First-principles data

A surface Ta atom (bonded to 5 N, and to N of the adsorbate; 0.5 Å below the adsorbate-free surface's top heavy atom; one of 3 alike) beside intact adsorbed ZrCp(NMe2)3 on distorted, bare (100) slab of cubic TaN (surface coverage 0.65 nm⁻²) was studied in r²SCAN on r²SCAN+rVV10 geometries (remark: the thin slab distorts; the surface is metastable, as it has a lower form), where its Bader effective charge of tantalum in the ground state equals 1.86 e, its final-state Bader charge of Ta, including the core-hole charge equals 1.34 e and its range of initial-state Ta 4f7/2 core-level shifts among like atoms (max − min) equals 0.17 eV.
A Ta atom (in C16H40N4Ta, which has no bond to the surface; bonded to 4 N) of reacted Ta(NtBu)(NEt2)3 (turned into C16H40N4Ta (with H from the slab, with no bond to the surface)) on H_fcc/Ru(0001) at θ_H = 1 (surface coverage 0.63 nm⁻²) was studied in r²SCAN on r²SCAN+rVV10 geometries (remark: other products may be lower), where its Bader effective charge of tantalum in the ground state equals 2.35 e.
A Ta atom (bonded to 5 F, and to 2 O of the surface) of intact adsorbed TaF5 on amorphous HfO$_{2}$ with 6.7 OH groups/nm² (surface coverage 0.84 nm⁻²) was studied in r²SCAN on r²SCAN+rVV10 geometries (remark: one small patch, and a learned potential made the glass), where its Bader effective charge of tantalum in the ground state equals 3.12 e.